Computed values

Q: What does r2SCAN+D3(BJ) give for Rn in P63/mmc?
A: The average volume per atom is 66.2 Å³/atom.

Q: What does r2SCAN meta-GGA give for tetragonal PdScSn2 in P4/nmm (using the GdPdSn2 cell parameters)?
A: The density of electronic states g(E) within roughly 0.2 eV on either side of the Fermi level is 0.557 states/eV per atom.

Q: What does r2SCAN+rVV10 give for orthorhombic Ir2Ta3V in Fmm2 (using the Ta3VCo2 cell parameters)?
A: The calculated electronic band gap is 0.00 eV.

Task: estimate the v2-sregTM result for tetragonal AlMn2Zn in P4/mmm.
Answer: net magnetic moment μ 1.18 μB per atom

Q: What does r2SCAN meta-GGA give for trigonal MoTe8TiW2 in P3m1?
A: The density of electronic states g(E) within roughly 0.4 eV on either side of the Fermi level is 0.237 states/eV per atom.

Task: estimate the HSE12 result for triclinic C13H6S12 in P-1 (at p = 0.5 GPa).
Answer: calculated electronic band gap 2.01 eV

Q: What does r2SCAN meta-GGA give for orthorhombic Mn5Sn6 in Immm (remark: not the ground state; doubtful: it relaxed to a cell whose proportions differ from the given one's by over 8%)?
A: The formation enthalpy is 0.10 eV per atom.

Task: estimate the r2SCAN+D4 result for tetragonal Ga5H9 in I4mm (at p = 2 GPa).
Answer: median energy of optical transitions 5.063 eV